Computed values

Al₂PSb [R3m], (112̄0)-oriented surface, 8.3 Å film by DFT-r2SCAN → conduction band minimum below the vacuum level 4.14 eV
C₂MoSi [R3m] by DFT-PBE → length of lattice vector a 3.115 Å, unit-cell edge length c 16.76 Å, mass density 5.238 g/cm^3, average distance from each atom to its closest neighbor 1.938 Å, shortest interatomic contact 1.881 Å
AsB₆N₃P₂ [Cm] by DFT-PBEsol → density of electronic states g(E) within roughly 0.4 eV on either side of the Fermi level 0.040 states/eV per atom
indium gallium selenide (InGaSe₂) [P6̄m2], Mg_Ga, 1 in 8 by PBE+D3(BJ) (remark: doubtful) → cell spin magnetic moment 0.220 μB, largest atomic spin magnetic moment 0.018 μB
TaMoSSe3 [P3m1], N substituting for S, 1 in 4 by rev-vdW-DF2 → length of lattice vector a 3.331 Å, unit-cell edge length c 12.75 Å, average distance from the dopant site to its 3 nearest neighbors 2.016 Å, volumetric strain based on volume per atom -0.930 %
GeO₄Si [Cmmm], (010)-oriented surface, 6.1 Å film by PBE+D3(BJ) → conduction band minimum below the vacuum level 5.54 eV
cobalt nickel silicide (CoNi₂Si₆) [P3̄m1], (112̄0)-oriented surface, 7.6 Å film by DFT-PBE → density of electronic states g(E) within roughly 0.2 eV on either side of the Fermi level 0.275 states/eV per atom
AsPTa [C2/m] by DFT-PBEsol (remark: doubtful: it includes the strain energy of another functional's geometry) → enthalpy of formation -0.63 eV atom⁻¹